DFT results

Task: estimate the r2SCAN+rVV10 result for a surface O atom (bonded to 3 Zn, and to Si of the adsorbate; 1.5 Å below the adsorbate-free surface's top heavy atom) beside intact adsorbed SiH2I2 on clean a-InGaZnO4 slab (coverage 0.86 per nm²) (remark: one small patch, and a learned potential made the glass; at best metastable, as a reacted form is lower).
Answer: shortest bond length O-Zn 2.04 Å, longest bond length O-Zn 2.16 Å and bond length O-Si (to the adsorbate) 1.67 Å

Task: estimate the r2SCAN+rVV10 result for a surface O atom (bonded to 3 Zn, and to Hf of the adsorbate; 1.0 Å below the adsorbate-free surface's top heavy atom; one of 2 alike) beside the adsorbed product of the step HfCl3* → HfCl2* + Cl* (earlier: HfCl4 dissociates at its bond to Cl) on unfunctionalized (10-10) face of ZnO in the wurtzite structure (coverage 0.75 per nm²) (remark: the product may have lower forms).
Answer: shortest bond length O-Zn 1.98 Å, longest bond length O-Zn 2.09 Å and bond length O-Hf (to the adsorbate) 2.02 Å